α-cristobalite SiO2(101) with 4.9 Q3 silanols (single Si-OH) per nm², reaction O-Ni(iPr-amd)* + H2S → O-Ni(SH)* + HiPr-amd (co-reactant's ligand exchange; following O-H* + Ni(iPr-amd)2 → O-Ni(iPr-amd)* + HiPr-amd; the grafted Ni is bonded to one O and one OH of the surface; iPr-amd = N,N'-diisopropylacetamidinato), in-plane supercell area 1.63 nm²
functional: r2SCAN+rVV10
remark: the reference surface isn't in its lowest form; the reference surface relaxed to a lower form
QTAIM (Bader) charge of the reacting O atom at the transition state: -1.43 e
QTAIM (Bader) charge of the reacting Ni atom at the transition state: 0.91 e
QTAIM (Bader) charge of the reacting S atom at the transition state: -0.37 e